Relaxed structures from a DFT study of interstitial C near the interface of nitrided SiO2 on 4H-SiC(11-20)

They can include metastable forms and reference structures, such as a clean host or a free molecule. Learned potentials proposed many of the starting structures, and made any amorphous part.

A periodic cell (C69H4N12O60Si107, charge -4), relaxed in r2SCAN:
252
Lattice="10.6618 0 0 0 10.0772 0 0.2082 1.0451 27.3764" pbc="T T T"
Si 2.608 0.141 0.614
C 2.712 2.118 0.564
Si 6.226 7.827 0.647
Si 7.97 0.392 0.726
Si 0.932 2.859 0.655
Si 9.911 5.328 0.715
Si 6.255 2.847 0.821
Si 4.586 5.295 0.809
Si 0.9 7.808 0.756
C 6.269 9.706 0.769
N 0.859 4.611 0.873
N 6.199 4.597 0.929
N 4.635 7.037 0.904
N 0.973 9.583 0.864
N 7.833 2.144 0.952
N 10.007 7.061 0.966
C 7.195 7.157 2.139
C 3.593 9.653 2.148
Si 0.05 0.217 2.185
Si 5.348 0.26 2.235
C 0.023 2.108 2.157
Si 3.564 2.741 2.221
Si 8.891 2.762 2.212
C 3.565 4.638 2.24
C 8.912 4.641 2.176
Si 1.799 5.265 2.215
Si 7.155 5.277 2.223
C 1.864 7.144 2.219
Si 3.641 7.746 2.203
Si 8.966 7.772 2.19
C 8.942 9.682 2.151
C 5.324 2.145 2.281
Si 2.697 0.203 3.724
Si 8.051 0.231 3.743
C 2.672 2.109 3.748
Si 0.896 2.744 3.744
Si 9.801 5.272 3.749
Si 6.29 7.788 3.722
C 8.041 2.133 3.785
Si 6.252 2.761 3.793
C 0.915 4.635 3.765
C 6.266 4.653 3.783
Si 4.477 5.267 3.779
C 4.509 7.164 3.764
C 9.82 7.173 3.767
Si 0.95 7.782 3.755
C 0.917 9.675 3.755
C 6.265 9.68 3.754
Si 0.04 0.229 5.295
Si 5.375 0.231 5.294
C 5.36 2.126 5.319
C 10.691 2.124 5.302
Si 3.581 2.745 5.299
Si 8.918 2.752 5.319
C 3.588 4.632 5.306
C 8.923 4.639 5.298
Si 1.813 5.266 5.295
Si 7.153 5.277 5.306
C 1.836 7.159 5.286
C 7.168 7.167 5.269
Si 3.611 7.79 5.287
Si 8.94 7.794 5.294
C 3.597 9.677 5.273
C 8.929 9.679 5.284
C 2.695 2.125 6.846
Si 0.922 2.752 6.839
C 0.931 4.637 6.836
C 6.263 4.641 6.842
Si 4.487 5.268 6.833
Si 9.82 5.273 6.829
C 4.504 7.163 6.82
C 9.838 7.162 6.819
Si 0.95 7.79 6.818
Si 6.281 7.795 6.809
C 0.935 9.678 6.837
C 6.265 9.68 6.825
Si 2.711 10.307 6.825
Si 8.041 10.305 6.827
C 8.027 2.127 6.861
Si 6.25 2.756 6.85
C 1.844 7.164 8.341
C 7.176 7.165 8.336
Si 8.947 7.796 8.344
C 5.362 2.131 8.386
C 10.696 2.128 8.385
Si 3.59 2.756 8.383
Si 8.924 2.756 8.393
C 3.6 4.641 8.373
C 8.934 4.641 8.371
Si 1.829 5.275 8.361
Si 7.163 5.279 8.361
Si 3.614 7.799 8.355
C 3.603 9.683 8.359
C 8.938 9.68 8.361
Si 5.375 10.314 8.355
Si 10.708 10.314 8.38
C 2.696 2.129 9.938
C 8.027 2.129 9.937
Si 0.919 2.752 9.919
Si 6.257 2.76 9.909
C 0.94 4.638 9.904
C 6.276 4.646 9.905
Si 4.502 5.279 9.891
Si 9.827 5.269 9.895
C 4.524 7.17 9.887
C 9.852 7.163 9.873
Si 0.968 7.796 9.876
Si 6.297 7.799 9.867
C 0.948 9.681 9.925
C 6.28 9.683 9.883
Si 2.721 10.304 9.905
Si 8.057 10.312 9.901
C 5.373 2.144 11.446
C 3.629 4.654 11.437
Si 1.846 5.269 11.413
Si 7.163 5.284 11.426
C 1.864 7.172 11.398
C 7.193 7.177 11.397
Si 3.639 7.802 11.415
Si 8.978 7.803 11.402
C 3.619 9.692 11.449
C 8.95 9.689 11.436
Si 5.402 10.322 11.404
C 10.694 2.123 11.464
Si 8.915 2.747 11.47
Si 3.591 2.765 11.463
C 8.932 4.637 11.451
Si 10.72 10.304 11.464
Si 9.857 5.281 12.944
C 9.907 7.167 12.939
Si 1.009 7.791 12.944
Si 6.34 7.799 12.949
C 6.307 9.689 12.944
C 2.661 2.139 13.05
Si 0.889 2.721 13.012
Si 6.247 2.77 12.985
C 0.944 4.625 12.974
C 6.278 4.658 13.019
Si 4.494 5.284 12.981
C 4.573 7.169 12.995
Si 2.717 10.334 12.988
Si 8.079 10.289 12.994
C 8.015 2.119 13.061
C 0.967 9.679 13.078
N 2.029 7.108 14.225
N 10.581 2.004 14.345
N 5.227 2.142 14.282
N 3.505 4.628 14.314
N 7.338 7.137 14.267
N 9.027 9.579 14.348
Si 5.352 10.451 14.344
Si 1.894 5.374 14.39
Si 7.26 5.379 14.445
Si 3.607 7.818 14.446
Si 8.953 7.818 14.402
Si 8.995 2.76 14.537
Si 3.643 2.874 14.452
C 9.014 4.665 14.546
C 3.664 9.679 14.47
Si 10.614 10.326 14.55
H 3.152 10.029 15.376
O 6.351 10.1 15.566
O 0.935 5.168 15.727
O 9.657 7.118 15.729
H 8.424 2.276 15.817
O 6.489 4.927 15.809
Si 9.992 5.509 15.898
O 4.189 7.317 15.893
O 3.125 2.53 15.988
O 0.461 9.9 16.084
O 4.158 4.689 17.115
Si 6.389 10.016 17.14
Si 5.745 5.044 17.212
Si 3.317 3.338 17.388
O 9.55 5.094 17.408
Si 4.64 7.585 17.413
O 5.146 9.106 17.621
O 7.779 9.369 17.579
O 6.373 1.417 17.741
Si 0.546 9.971 17.709
O 5.845 6.558 17.759
O 0.448 1.443 18.133
O 1.887 3.617 18.062
O 6.388 3.989 18.251
O 1.943 9.384 18.273
O 4.187 2.512 18.49
O 3.433 7.31 18.454
O 10.076 9.173 18.566
Si 5.795 2.554 18.701
Si 0.953 2.69 19.01
Si 9.869 5.036 18.99
Si 8.523 9.306 19.005
O 0.449 6.019 19.348
O 10.295 3.531 19.407
Si 2.74 8.466 19.35
O 7.893 8.031 19.757
O 8.619 5.516 19.91
O 8.257 10.611 19.936
O 3.928 9.303 20.037
O 6.252 2.289 20.203
O 1.834 2.24 20.274
O 1.81 7.845 20.52
Si 0.648 6.758 20.789
Si 8.43 6.9 20.773
Si 7.171 1.188 20.968
O 9.903 7.441 21.202
O 6.146 10.079 21.402
Si 4.547 9.776 21.457
O 3.838 1.119 21.716
Si 2.437 1.903 21.73
O 0.949 5.673 21.947
O 7.448 6.705 22.009
O 7.958 1.996 22.107
O 1.321 0.997 22.459
O 4.18 8.614 22.504
O 2.775 3.247 22.572
O 9.678 3.968 22.636
O 7.008 4.334 22.893
Si 8.24 3.291 23.062
Si 10.769 5.048 23.215
Si 6.816 5.906 23.301
O 5.233 6.321 23.428
Si 4.854 7.88 23.801
O 6.282 8.533 24.039
O 10.014 6.144 24.051
Si 1.131 10.924 24.075
Si 2.451 3.429 24.159
O 1.208 4.44 24.222
O 10.282 1.234 24.352
O 1.894 9.594 24.532
O 8.32 2.811 24.597
O 7.874 10.297 24.62
O 7.584 6.147 24.693
O 2.009 2.02 24.776
C 9.763 8.559 24.911
Si 8.869 1.351 25.107
O 3.685 3.898 25.064
O 3.864 8.082 25.08
Si 9.029 6.764 25.225
Si 6.424 9.723 25.228
Si 2.826 9.133 25.774
O 10.238 9.16 25.852
O 6.966 8.609 26.522
Si 4.051 4.012 26.637
O 9.003 1.342 26.713
O 9.453 5.999 26.66
O 3.344 10.436 26.655
H 0.401 3.573 26.798
O 1.916 8.307 26.827
O 5.591 3.481 26.863
O 4.103 5.632 26.885
H 5.944 11.063 27.227

A periodic cell (C69H4N12O60Si107, charge -2), relaxed in r2SCAN:
252
Lattice="10.6618 0 0 0 10.0772 0 0.2082 1.0451 27.3764" pbc="T T T"
Si 2.613 0.157 0.586
C 2.713 2.129 0.559
Si 0.936 2.881 0.635
Si 8.031 0.447 0.7
Si 9.94 5.368 0.685
Si 6.16 7.834 0.672
C 6.307 9.712 0.696
Si 6.248 2.874 0.805
Si 4.566 5.305 0.792
Si 0.896 7.838 0.764
N 0.872 4.636 0.879
N 6.186 4.622 0.917
N 4.59 7.046 0.939
N 9.995 7.11 0.937
N 0.988 9.601 0.864
N 7.814 2.186 0.971
C 0.024 2.132 2.143
C 8.918 4.676 2.147
C 7.18 7.183 2.135
C 3.606 9.666 2.128
Si 0.053 0.242 2.169
Si 5.37 0.272 2.19
Si 3.563 2.748 2.205
Si 8.892 2.792 2.196
C 3.564 4.646 2.236
Si 1.804 5.28 2.215
Si 7.151 5.299 2.2
C 1.85 7.161 2.229
Si 3.619 7.761 2.218
Si 8.957 7.805 2.175
C 8.945 9.709 2.162
C 5.323 2.155 2.264
Si 2.704 0.224 3.707
Si 8.057 0.253 3.732
C 2.674 2.124 3.737
Si 0.899 2.758 3.727
Si 9.803 5.294 3.732
Si 6.282 7.806 3.72
C 0.924 9.694 3.747
C 6.272 9.698 3.731
C 8.049 2.155 3.776
Si 6.256 2.774 3.771
C 0.916 4.651 3.764
C 6.27 4.669 3.769
Si 4.479 5.281 3.767
C 4.501 7.182 3.776
C 9.81 7.193 3.759
Si 0.938 7.801 3.754
Si 0.046 0.244 5.284
Si 5.381 0.244 5.271
C 5.365 2.14 5.302
C 10.696 2.139 5.289
Si 3.584 2.757 5.279
Si 8.923 2.767 5.302
C 3.59 4.646 5.3
C 8.925 4.657 5.286
Si 1.812 5.279 5.288
Si 7.152 5.29 5.292
C 1.829 7.176 5.292
C 7.162 7.184 5.273
Si 3.608 7.803 5.291
Si 8.936 7.808 5.286
C 3.601 9.692 5.268
C 8.931 9.695 5.284
C 2.702 2.138 6.832
C 8.034 2.142 6.846
Si 0.927 2.762 6.823
Si 6.257 2.767 6.831
C 0.931 4.65 6.833
C 6.263 4.655 6.834
Si 4.486 5.282 6.827
Si 9.819 5.286 6.819
C 4.495 7.177 6.831
C 9.827 7.179 6.824
Si 0.941 7.802 6.82
Si 6.271 7.805 6.808
C 0.936 9.691 6.832
C 6.266 9.693 6.816
Si 2.711 10.322 6.815
Si 8.043 10.325 6.82
C 7.167 7.179 8.344
Si 5.38 10.323 8.348
C 5.369 2.141 8.368
C 10.702 2.137 8.371
Si 3.594 2.764 8.369
Si 8.926 2.763 8.376
C 3.599 4.651 8.368
C 8.932 4.651 8.365
Si 1.823 5.282 8.359
Si 7.158 5.286 8.358
C 1.835 7.176 8.353
Si 3.61 7.804 8.361
Si 8.942 7.803 8.352
C 3.603 9.693 8.361
C 8.937 9.691 8.362
Si 10.712 10.32 8.372
C 2.703 2.138 9.922
C 8.035 2.139 9.922
Si 0.925 2.758 9.908
Si 6.259 2.767 9.895
C 0.935 4.646 9.901
C 6.27 4.655 9.901
Si 4.496 5.285 9.894
Si 9.821 5.279 9.896
C 4.51 7.18 9.9
C 9.839 7.173 9.886
Si 0.954 7.799 9.886
Si 6.285 7.805 9.878
C 0.944 9.688 9.925
C 6.275 9.692 9.882
Si 2.719 10.319 9.907
Si 8.052 10.322 9.899
C 5.377 2.149 11.431
C 10.699 2.131 11.45
C 8.925 4.643 11.447
C 3.62 4.659 11.436
Si 1.835 5.27 11.423
Si 7.152 5.288 11.432
C 1.852 7.177 11.41
C 7.181 7.184 11.41
Si 3.633 7.803 11.439
Si 8.969 7.803 11.418
C 8.942 9.694 11.441
Si 5.399 10.325 11.411
Si 8.916 2.749 11.465
Si 3.589 2.767 11.457
C 3.612 9.698 11.455
Si 10.718 10.309 11.473
C 2.665 2.144 13.044
C 8.018 2.126 13.047
Si 0.89 2.723 13.012
Si 6.25 2.771 12.981
C 0.935 4.627 12.974
C 6.269 4.661 13.016
Si 4.484 5.29 12.991
Si 9.849 5.284 12.951
C 4.559 7.173 13.007
C 9.893 7.172 12.952
Si 1 7.792 12.964
Si 6.324 7.799 12.966
C 6.297 9.693 12.951
Si 2.709 10.338 13.002
Si 8.073 10.298 13.007
C 0.956 9.679 13.079
N 2.02 7.107 14.233
N 10.577 2.005 14.332
N 5.228 2.14 14.264
N 3.496 4.626 14.31
N 7.328 7.137 14.27
N 9.016 9.579 14.348
Si 1.886 5.372 14.403
Si 8.942 7.817 14.428
Si 5.355 10.452 14.371
Si 8.993 2.765 14.537
Si 3.646 2.872 14.467
C 9.005 4.668 14.538
Si 7.248 5.377 14.458
Si 3.597 7.82 14.469
C 3.657 9.685 14.48
Si 10.606 10.327 14.565
H 3.147 10.037 15.387
O 6.357 10.098 15.58
O 0.922 5.159 15.723
O 9.648 7.111 15.741
H 8.415 2.277 15.809
O 6.484 4.914 15.807
Si 9.981 5.499 15.909
O 4.195 7.307 15.892
O 3.149 2.519 15.995
O 0.454 9.89 16.08
O 4.172 4.679 17.111
Si 5.757 5.035 17.227
Si 6.393 10.006 17.165
Si 3.338 3.328 17.407
O 9.53 5.048 17.394
Si 4.645 7.574 17.419
O 5.135 9.101 17.611
O 7.772 9.346 17.612
O 6.383 1.412 17.749
Si 0.551 9.953 17.718
O 5.861 6.556 17.751
O 1.897 3.605 18.047
O 0.464 1.429 18.121
O 6.41 3.984 18.255
O 1.952 9.358 18.26
O 3.434 7.281 18.443
O 4.213 2.513 18.509
O 10.081 9.154 18.563
Si 5.823 2.55 18.724
Si 0.97 2.674 19.002
Si 9.863 5.004 18.98
Si 8.536 9.294 19.035
O 0.435 6.007 19.303
Si 2.741 8.435 19.343
O 10.31 3.509 19.403
O 7.917 8.021 19.8
O 8.61 5.485 19.885
O 3.938 9.26 20.028
O 8.302 10.612 19.954
O 1.875 2.226 20.248
O 6.302 2.291 20.218
O 1.808 7.812 20.506
Si 0.662 6.705 20.761
Si 8.438 6.849 20.78
Si 7.214 1.185 20.992
O 9.917 7.362 21.229
Si 4.595 9.747 21.423
O 6.191 10.046 21.368
O 3.918 1.108 21.673
Si 2.496 1.854 21.686
O 1 5.586 21.877
O 7.444 6.609 22.004
O 7.962 1.957 22.177
O 1.417 0.878 22.375
O 4.231 8.594 22.493
O 2.792 3.177 22.574
O 9.662 4.005 22.677
O 7.04 4.254 23.08
Si 8.303 3.204 23.201
Si 10.826 5.029 23.179
Si 6.885 5.845 23.348
O 5.33 6.357 23.567
Si 4.892 7.919 23.82
O 10.232 6.247 24.001
O 6.267 8.699 24
Si 1.073 10.86 23.963
O 10.189 1.103 24.065
Si 2.431 3.353 24.147
O 1.236 4.409 24.207
O 1.766 9.526 24.537
O 1.909 1.953 24.733
O 8.517 2.699 24.691
O 7.739 6.21 24.665
O 3.665 3.797 25.072
Si 9.216 6.783 25.145
O 3.907 8.201 25.087
C 9.043 8.528 25.103
Si 7.34 9.018 25.157
O 7.46 10.632 25.153
Si 9.014 1.13 25.26
Si 2.763 9.148 25.748
O 9.705 9.569 25.724
O 6.691 8.415 26.55
Si 4.043 4.011 26.622
O 9.581 6.049 26.593
O 3.342 10.452 26.608
O 9.253 1.568 26.835
H 0.409 3.618 26.776
O 1.865 8.327 26.817
O 5.587 3.493 26.856
O 4.09 5.636 26.865
H 5.987 11.107 27.177

A periodic cell (C69H4N12O60Si107, charge -1, net moment 1 μB), relaxed in r2SCAN:
252
Lattice="10.6618 0 0 0 10.0772 0 0.2082 1.0451 27.3764" pbc="T T T"
C 10.243 7.037 0.443
Si 2.728 0.215 0.605
C 2.798 2.131 0.58
Si 1.015 2.8 0.648
Si 10.048 5.251 0.559
N 8.924 7.351 0.604
Si 8.033 0.421 0.741
Si 6.193 7.821 0.721
Si 1.117 7.888 0.702
C 6.326 9.703 0.712
Si 6.294 2.888 0.792
N 0.971 4.527 0.832
Si 4.597 5.313 0.789
N 1.1 9.66 0.835
N 7.866 2.174 0.916
N 6.225 4.64 0.904
N 4.61 7.052 0.937
C 0.058 2.115 2.14
C 8.965 4.679 2.088
C 3.652 9.666 2.15
Si 0.097 0.232 2.158
Si 5.403 0.279 2.215
Si 3.615 2.764 2.215
Si 8.928 2.796 2.175
C 3.603 4.653 2.232
Si 1.833 5.262 2.177
Si 7.19 5.338 2.188
C 1.891 7.15 2.229
Si 3.653 7.756 2.236
Si 8.748 7.903 2.179
C 8.954 9.779 2.204
C 5.373 2.166 2.256
C 7.034 7.211 2.28
Si 2.726 0.231 3.71
C 2.703 2.133 3.732
Si 0.923 2.766 3.713
C 0.936 4.662 3.736
Si 9.821 5.311 3.671
C 9.793 7.214 3.667
Si 0.931 7.8 3.715
C 0.947 9.692 3.736
Si 8.07 0.3 3.757
C 8.066 2.191 3.766
Si 6.28 2.8 3.771
C 6.292 4.683 3.764
Si 4.5 5.295 3.77
C 4.47 7.191 3.822
Si 6.221 7.83 3.797
C 6.285 9.726 3.764
Si 8.937 7.82 5.248
Si 0.061 0.255 5.271
Si 5.387 0.27 5.284
C 0.053 2.152 5.276
C 5.378 2.161 5.301
Si 3.598 2.772 5.278
Si 8.944 2.796 5.285
C 3.598 4.659 5.298
C 8.945 4.685 5.259
Si 1.817 5.293 5.271
Si 7.164 5.308 5.285
C 1.803 7.188 5.287
C 7.161 7.202 5.302
Si 3.578 7.815 5.309
C 3.606 9.706 5.281
C 8.946 9.71 5.287
Si 2.716 0.26 6.817
Si 8.054 0.264 6.817
C 2.713 2.153 6.829
C 8.049 2.161 6.831
Si 0.938 2.776 6.812
Si 6.269 2.785 6.824
C 0.937 4.664 6.822
C 6.272 4.673 6.832
Si 4.491 5.297 6.824
Si 9.827 5.304 6.799
C 4.49 7.194 6.843
C 9.822 7.197 6.807
Si 0.933 7.816 6.813
Si 6.271 7.821 6.824
C 0.942 9.705 6.829
C 6.274 9.71 6.826
Si 8.939 7.817 8.343
C 5.378 2.158 8.362
C 10.711 2.152 8.361
Si 3.602 2.779 8.364
Si 8.935 2.779 8.363
C 3.603 4.667 8.367
C 8.937 4.669 8.354
Si 1.826 5.296 8.351
Si 7.161 5.302 8.356
C 1.83 7.192 8.354
C 7.164 7.195 8.36
Si 3.607 7.818 8.368
C 3.606 9.708 8.367
C 8.941 9.706 8.364
Si 5.385 10.341 8.352
Si 10.717 10.336 8.366
C 2.71 2.153 9.918
C 8.042 2.154 9.912
Si 0.93 2.771 9.899
Si 6.264 2.782 9.89
C 0.936 4.661 9.896
C 6.272 4.67 9.9
Si 4.496 5.299 9.894
Si 9.822 5.293 9.889
C 4.506 7.196 9.911
C 9.836 7.189 9.884
Si 0.952 7.812 9.886
Si 6.284 7.819 9.887
C 0.945 9.702 9.923
C 6.276 9.707 9.886
Si 2.721 10.334 9.908
Si 8.055 10.337 9.897
C 10.704 2.146 11.442
C 5.381 2.165 11.426
C 3.618 4.673 11.437
C 8.924 4.658 11.443
Si 1.832 5.284 11.422
Si 7.151 5.303 11.431
C 1.848 7.191 11.415
C 7.177 7.199 11.419
Si 3.629 7.816 11.448
Si 8.964 7.816 11.419
C 8.94 9.708 11.443
Si 5.398 10.34 11.412
Si 3.592 2.781 11.454
Si 8.92 2.763 11.458
C 3.61 9.713 11.46
Si 10.717 10.325 11.47
Si 9.846 5.298 12.95
C 8.019 2.14 13.041
C 2.666 2.159 13.043
Si 0.891 2.737 13.007
Si 6.251 2.786 12.977
C 0.933 4.641 12.974
C 6.267 4.676 13.012
Si 4.482 5.304 12.994
C 4.554 7.187 13.017
C 9.889 7.186 12.955
Si 0.996 7.803 12.969
Si 6.32 7.813 12.974
C 6.293 9.707 12.953
Si 8.071 10.312 13.007
Si 2.706 10.351 13.005
C 0.952 9.692 13.076
N 2.014 7.12 14.239
N 10.576 2.019 14.325
N 5.227 2.157 14.26
N 3.495 4.639 14.315
N 7.324 7.152 14.278
N 9.011 9.592 14.35
Si 1.885 5.384 14.405
Si 8.939 7.829 14.434
Si 5.349 10.47 14.369
Si 8.992 2.779 14.533
Si 3.645 2.887 14.468
C 9 4.681 14.538
Si 7.244 5.392 14.455
Si 3.591 7.834 14.478
C 3.651 9.7 14.485
Si 10.601 10.342 14.556
H 3.143 10.055 15.391
O 6.353 10.124 15.577
O 0.925 5.163 15.726
O 9.647 7.117 15.746
H 8.414 2.289 15.804
O 6.46 4.931 15.793
Si 9.984 5.505 15.907
O 4.184 7.326 15.906
O 3.152 2.528 16
O 0.45 9.908 16.071
O 4.166 4.681 17.138
Si 5.75 5.048 17.219
Si 6.414 10.008 17.155
Si 3.355 3.313 17.421
O 9.553 5.04 17.396
Si 4.654 7.594 17.425
O 5.153 9.118 17.621
O 7.788 9.307 17.565
Si 0.547 9.957 17.703
O 6.449 1.402 17.772
O 5.86 6.565 17.753
O 0.415 1.422 18.143
O 1.927 3.555 18.107
O 6.433 3.996 18.229
O 1.972 9.406 18.233
O 4.256 2.492 18.502
O 3.453 7.323 18.469
O 10.097 9.113 18.542
Si 5.866 2.561 18.704
Si 0.968 2.637 19.037
Si 9.9 5.006 18.974
Si 8.544 9.251 18.987
O 0.461 6.03 19.291
Si 2.758 8.502 19.329
O 10.342 3.522 19.44
O 7.9 8 19.779
O 8.642 5.474 19.884
O 8.3 10.572 19.9
O 3.94 9.34 20.034
O 6.362 2.34 20.207
O 1.824 2.128 20.304
O 1.801 7.9 20.487
Si 0.678 6.772 20.723
Si 8.452 6.842 20.755
Si 7.252 1.192 20.93
O 9.919 7.398 21.197
Si 4.594 9.774 21.443
O 6.176 10.142 21.39
O 3.781 1.025 21.848
Si 2.377 1.811 21.782
O 1.046 5.69 21.87
O 7.494 6.57 22.008
O 8.114 1.915 22.088
O 1.218 0.94 22.513
O 4.396 8.548 22.467
O 2.68 3.15 22.642
O 9.735 4.055 22.623
O 7.046 4.159 22.894
Si 8.375 3.223 23.022
Si 0.199 5.132 23.146
Si 6.87 5.736 23.269
O 5.343 6.284 23.513
Si 5.069 7.885 23.78
O 10.146 6.331 23.922
O 6.551 8.477 23.96
Si 1.083 10.826 24.122
Si 2.345 3.403 24.211
O 1.246 4.569 24.229
O 8.631 2.713 24.538
O 10.203 10.648 24.497
O 2.033 9.62 24.574
O 7.693 5.885 24.653
O 1.654 2.085 24.835
O 3.631 3.757 25.1
Si 9.106 6.528 25.14
O 4.195 8.329 25.067
O 7.637 10.448 25.051
Si 8.95 1.282 25.225
O 8.891 8.126 25.166
Si 7.462 8.86 25.234
Si 3.07 9.261 25.77
O 9.566 5.81 26.509
Si 4.082 4.014 26.634
O 6.7 8.4 26.566
O 3.543 10.626 26.584
O 9.211 1.369 26.803
H 0.497 3.5 26.79
O 5.637 3.504 26.83
O 4.138 5.641 26.846
O 2.288 8.405 26.863
H 5.993 11.106 27.204
